SrAg₂S₂ (I4/mmm) by r2SCAN → elastic modulus C33 114.2 GPa, elastic modulus C44 7.61 GPa, isotropic Poisson ratio (VRH) 0.366, longitudinal sound velocity vl (polycrystalline) 3.992 km/s, S-wave velocity of the polycrystalline material 1.835 km/s, Debye temperature derived from elastic moduli 221.4 K
CaNiPdSi₂ (I4̄m2) by HSE12s → elastic modulus C33 181.9 GPa, elastic modulus C44 57.02 GPa, isotropic Poisson ratio (VRH) 0.310, longitudinal sound velocity vl (polycrystalline) 5.794 km/s, S-wave velocity of the polycrystalline material 3.038 km/s, Debye temperature derived from elastic moduli 399.2 K
Sn2SSeTe2 (P3m1) by rVV10 → elastic modulus C33 23.24 GPa, elastic modulus C44 7.72 GPa, isotropic Poisson ratio (VRH) 0.357
ZrNb₂Al (P4/mmm) by HSE06 → elastic modulus C33 219.0 GPa, elastic modulus C44 66.63 GPa, isotropic Poisson ratio (VRH) 0.280, longitudinal sound velocity vl (polycrystalline) 5.640 km/s, S-wave velocity of the polycrystalline material 3.116 km/s, Debye temperature derived from elastic moduli 389.7 K
InScO3 (P63/mmc), on the lattice of InGaO3 by LDA → elastic modulus C33 377.3 GPa, elastic modulus C44 66.50 GPa, isotropic Poisson ratio (VRH) 0.387, longitudinal sound velocity vl (polycrystalline) 7.587 km/s, S-wave velocity of the polycrystalline material 3.255 km/s, Debye temperature derived from elastic moduli 489.6 K
Ta₂Hf₂Ru (I4/mmm) by PBEsol → elastic modulus C33 151.3 GPa, elastic modulus C44 95.28 GPa, direction-averaged ωp 4.951 eV, in-plane Drude plasma frequency 5.674 eV, c-axis unscreened plasma energy 3.023 eV, ⟨ρλ⟩ (orientational average) 8.490 10⁻¹⁶ Ω m²
ordered Ga₀.₅Al₀.₅Te (P6̄m2) by LDA → elastic modulus C33 29.98 GPa, elastic modulus C44 10.69 GPa, isotropic Poisson ratio (VRH) 0.238
K3H2F (P-3m1) by PBEsol → elastic modulus C33 35.23 GPa, elastic modulus C44 15.17 GPa, isotropic Poisson ratio (VRH) 0.228, longitudinal sound velocity vl (polycrystalline) 4.506 km/s, S-wave velocity of the polycrystalline material 2.676 km/s, Debye temperature derived from elastic moduli 323.0 K
Sc₃Ni₂Hg (P4/mmm) by PBEsol → elastic modulus C33 142.7 GPa, elastic modulus C44 53.97 GPa, isotropic Poisson ratio (VRH) 0.314, longitudinal sound velocity vl (polycrystalline) 4.755 km/s, S-wave velocity of the polycrystalline material 2.476 km/s, Debye temperature derived from elastic moduli 320.5 K
Ru₃GeSi₂ (P4/mmm) by PBEsol → elastic modulus C33 482.3 GPa, elastic modulus C44 73.55 GPa, direction-averaged ωp 5.766 eV, in-plane Drude plasma frequency 5.882 eV, c-axis unscreened plasma energy 5.526 eV, ⟨ρλ⟩ (orientational average) 15.84 10⁻¹⁶ Ω m²
Ti₂Ru₃IrAl₂ (P4/mmm) by PBEsol → elastic modulus C33 434.9 GPa, elastic modulus C44 98.92 GPa, isotropic Poisson ratio (VRH) 0.281, longitudinal sound velocity vl (polycrystalline) 6.354 km/s, S-wave velocity of the polycrystalline material 3.504 km/s, Debye temperature derived from elastic moduli 485.9 K
rubidium lithium molybdate (I4̄) by PBEsol → elastic modulus C33 23.49 GPa, elastic modulus C44 7.17 GPa, isotropic Poisson ratio (VRH) 0.281, longitudinal sound velocity vl (polycrystalline) 3.288 km/s, S-wave velocity of the polycrystalline material 1.814 km/s, Debye temperature derived from elastic moduli 228.0 K
ZrNi2Si2 (I4/mmm) by PBEsol → elastic modulus C33 293.8 GPa, elastic modulus C44 103.7 GPa, isotropic Poisson ratio (VRH) 0.295, longitudinal sound velocity vl (polycrystalline) 6.799 km/s, S-wave velocity of the polycrystalline material 3.668 km/s, Debye temperature derived from elastic moduli 513.0 K
KPtO₆I (P312) by PBEsol → elastic modulus C33 46.42 GPa, elastic modulus C44 14.65 GPa, isotropic Poisson ratio (VRH) 0.295, longitudinal sound velocity vl (polycrystalline) 4.139 km/s, S-wave velocity of the polycrystalline material 2.232 km/s, Debye temperature derived from elastic moduli 297.0 K
Ba₂SrB₂O₆ (R3̄m) by r2SCAN → elastic modulus C33 85.71 GPa, elastic modulus C44 24.76 GPa, isotropic Poisson ratio (VRH) 0.328, longitudinal sound velocity vl (polycrystalline) 5.104 km/s, S-wave velocity of the polycrystalline material 2.580 km/s, Debye temperature derived from elastic moduli 349.0 K
WCu5 (R32) by PBEsol → elastic modulus C33 300.2 GPa, elastic modulus C44 33.98 GPa, largest local magnetic moment (spin contribution) 0.316 μB, isotropic Poisson ratio (VRH) 0.391, longitudinal sound velocity vl (polycrystalline) 4.720 km/s, S-wave velocity of the polycrystalline material 2.001 km/s